Calculated properties

GGA-PBEsol gives tetragonal Rh2CoPb [I4/mmm, #139] (+4.5% shear, axes [001] and [100]) a net magnetic moment of 0.56 μB/atom.

HSEsol gives orthorhombic TaVAu4Ni2 [C222, #21] (fixed TaVPt4Ni2 cell) a net magnetic moment of 0.40 μB/atom.

GGA-PBEsol gives SrCo3O4 [Cmmm] a net magnetic moment of 0.63 μB/atom.

r²SCAN predicts that CrTaN2 [Cm] has a net magnetic moment of 0.00 μB/atom.

WC predicts that tetragonal TiNiCo2 [P4/mmm, #123] (at 5 gigapascals) has a net magnetic moment of 0.34 μB/atom.

PBE0-1/3 predicts that monoclinic Cu4MnSi2S7 [C2, #5] has a net magnetic moment of 0.36 μB/atom.

GGA-PBEsol gives tetragonal CrIr2 [I4/mmm, #139] (fixed CrPt2 cell) a net magnetic moment of 0.00 μB/atom.

GGA-PBEsol gives tetragonal UCoP2 [P4/nmm, #129] (remark: doubtful) a net magnetic moment of 0.39 μB/atom.

GGA-PBEsol predicts that monoclinic MgCuMo2O8 [P2, #3] has a net magnetic moment of 0.08 μB/atom.

HSE predicts that monoclinic HfVW2O10 [Cm, #8] has a net magnetic moment of 0.07 μB/atom.

HLE17 predicts that triclinic C10H14N4NiO10 [P-1, #2] (at 6 gigapascals) has a net magnetic moment of 0.05 μB/atom.

HSE gives monoclinic In2Ga2ZnCuO8 [Pm, #6] (uniaxial strain ∥ [010]: -1%) a net magnetic moment of 0.07 μB/atom.